DFT results

SrCaGaTaO6 (space group I-4), +3.6% biaxial strain in the (001) plane; r2SCAN; strain along the (001) plane normal: -2.547 %